Compound & Space group & Functional & Remark & Total magnetic moment per atom [μ_B/atom] \\
\hline
Ti3Fe2H2 & I4/mmm & r2SCAN meta-GGA & the magnetic order is undecided & 0.00 \\